crystal; symmetry; method; result
V3NbIr4; I4/mmm; HSE06; energy of formation -0.6 eV per atom
Cu4TiSc3; P4/mmm; MACE-MPA-0 (machine-learned potential); "shear modulus (Hill average) 42.14 GPa; Young's modulus (Hill average) 108.5 GPa; elastic constant C11 130.7 GPa; elastic constant C12 63.67 GPa; elastic constant C13 62.84 GPa; elastic constant C33 124.1 GPa"
barium monoferrite (Fe2BaS4); -; MS-PBEl; largest spin moment on one atom 3.286 μB
OsMnSi4; P4/mmm; r2SCAN; theoretical band gap 0.0 eV